HSE06+D3 run on KC4N3 in R32 finished: formation energy from the elements = 0.16 eV per atom